DFT results

Formula & Symmetry & Theory & Frequency of the lowest Γ-point optical mode (negative values denote imaginary frequencies) [cm^-1] \\
\hline
C8H12 & C2/c & PET-MAD-S 1.6+D3(BJ) (machine-learned potential) & 45.78 \\